First-principles data

formula & space group & system & theory & remark & surface energy [J/m2] \\
\hline
(001) Mn3Pt7Au2 surface & C2221 & - & r²SCAN & - & 1.55 \\
TiW2N5 & Cmcm & (110) surface & r²SCAN & - & 0.96 \\
Ti4V2Au5C5 & P63/mmc & (0001) surface & r²SCAN & - & 0.88 \\
Tl2WO6 & Pbcn & (131) surface & r²SCAN & perhaps lowered by a distortion & 0.67 \\
CuCo2O3(OH) & P21/m & (001) slab, spin-unpolarized & r2SCAN+U & - & 0.70 \\
(201) BaMgSe2 surface & Pnma & - & r²SCAN & - & 0.50 \\
(20-21) La3TaSeS6 surface & P63 & - & r²SCAN & perhaps lowered by a distortion & 0.56 \\
(001) CuC12As4N12F31 surface & P1 & - & r2SCAN+rVV10 & - & 0.07 \\